Calculated properties

the aqueous cleavage of the Si-Si bond of SiH2(OH)-Si(SiH3)(GeH3)2 (a cluster model of SiGe) by water, 3 further explicit waters, in pure water, direct path with no adduct
functional: ωB97M-V/SMD//B3LYP-D4
remark: this method missed its lab check
electronic energy change on forming the reactant complex from the isolated reactants: -39.9 kJ mol⁻¹
electronic energy of the first transition state relative to the separated reactants (Si-O forms, Si-Si breaks and 2 H transfers): 29.7 kJ/mol
electronic energy of intermediate IM (target bond cleaved, entering group bonded to the central atom) measured from the separated-reactant limit: 0.8 kJ mol⁻¹
ΔE(TS2, H transfer) relative to separated reactants: 9.1 kJ mol⁻¹
electronic energy of the post-reactive complex measured from the reactants at infinite separation: -120.6 kJ mol⁻¹